Computed values

GaN channel with an amorphous La$_{2}$Si$_{2}$O$_{7}$ dielectric by r²SCAN (remark: a learned potential made the glass) => mass density of the insulator 4.48 g/cm3, optical permittivity of the dielectric 3.16
B$_{2}$FeMn$_{2}$ in I$\bar{4}$m2, double counting: fixed, kelvin: 600 by r2SCAN+DMFT at 600 K with a fixed double counting => magnetic-ion character at the poorer band edge in DMFT, set to 0 if gapless or if a wide band determines the gap 0.00 %
RbHoSe$_{2}$ (0001) (R$\bar{3}$m) covered by CdSe (111)A (F$\bar{4}$3m), fit 2 by r2SCAN+rVV10 => interface separation energy 0.445 J m⁻², shortest distance across the interface 2.74 Å, interfacial dipole shift 3.01 eV
TaP (001) (I4$_{1}$md)/In$_{2}$O$_{3}$ (100) (Ia$\bar{3}$) Schottky contact, fit 2 by r2SCAN+rVV10 with HSE06 band edges (remark: this method failed a lab check: a barrier's change between two metals on one substrate) => barrier height Φ$_{Bn}$ -0.382 eV, barrier height Φ$_{Bp}$ 2.98 eV